First-principles data

crystal	space group	case	expt.	method	remark	result
Tl3SbAs2Te6	C2/m	-	-	rSCAN	doubtful	mh* (harmonic average over directions) 0.185 m_e
Ta2Mo3	P4/mmm, No. 123	point defect Nb_Mo (site 2 of 4), 16.7% Nb doping	-	DFT-PBEsol	-	density of states within about 0.4 eV of the Fermi energy 0.740 states/eV per atom
AuInTe2	P21	(100) surface, 13.7 Å film	-	DFT-HSE06	-	CBM depth below vacuum 4.6 eV
Ba2ZrRuO6	I4/mmm, No. 139	point defect F_O, substitution level 1/18	-	DFT-r2SCAN	-	cell parameter a 5.823 angstrom; lattice parameter c 8.186 angstrom; mean dopant-site bond length (CN = 2) 2.164 angstrom; lattice volume change on a per-atom basis 0.874 %
Zr8Ga4CN3	P-3m1, No. 164	neutral point defect V_Zr (site 4 of 4), 48 atoms per supercell, pure elements as reference	-	r²SCAN+D3(BJ)	-	defect formation energy 3.8 eV
Y8P3Se4S	R-3m, No. 166	-	-	BEEF-vdW	-	density of states within about 0.4 eV of the Fermi energy 0.356 states/eV per atom
Y8PSe4S3	R-3m, No. 166	-	-	TM	-	density of states within about 0.4 eV of the Fermi energy 0.388 states/eV per atom
MgCdPt3Si	R3m, No. 160	-	-	LAK	-	calculated band-gap energy 0.0 eV
BeGeP2	Fdd2, No. 43	-	-	GW (G0W0@r²SCAN)	-	onset energy of strong light absorption (abs. coeff. 10/μm) 3.305 eV; reflectance at 589 nm 28.34 %; refractive index at 589 nm 3.277; Im(ñ) at 589 nm 0.000; refractive index at 193 nm 2.222; Im(ñ) at 193 nm 3.156
zeta′-Au5Sn	-	-	-	mBEEF	-	density of states within about 0.4 eV of the Fermi energy 0.261 states/eV per atom
KCoCl3	-	film, in (10-10) orientation,, ≈12-Å-thick layer with the outermost K substituted by Cs, indices in the ordered crystal's lattice basis	-	DFT-HSE06	doubtful	calculated band-gap energy 3.7 eV
NaBGeO4	I-4	(100) surface, 9.6 Å film	-	DFT-PBEsol	-	surface energy 1.4 J m⁻²
Cd5HgSe4Te2	P3m1, No. 156	neutral point defect V_Te (next to 4 Cd), periodic cell with 36 atoms	-	B3PW91	-	calculated maximum bandgap in the neighbourhood of the Fermi energy 1.111 eV; calculated HOMO-LUMO gap 1.111 eV
KTaO3	R-3	-	KTaO3 (perovskite): band gap = 3.5 eV (indirect)	HISS	-	calculated band-gap energy 7.0 eV
Ba4SrInAl5	P-6m2, No. 187	point defect Y_Ba (14-fold site), substitution level 1/12	-	DFT-PBEsol	doubtful	substitution energy E_sub -0.3 eV
Ta3VPt4	Fmm2, No. 42	-	-	MS0	doubtful: it includes the strain energy of another functional's geometry	formation energy per atom -0.8 eV/atom